Calculated properties

Formula & Space group & System & Method & Lower B vibrational frequency ħω normal to the jump path in a rigid host lattice [meV] & Higher vibrational energy ħω of B perpendicular to the migration path (host atoms fixed) [meV] \\
\hline
AlTiN2 & I41/amd & B hopping between interstitial positions, kick-out of N by B, highest saddle point for 3D diffusion, B coordinated by 2 N and 1 Al & r²SCAN & 53 & 125 \\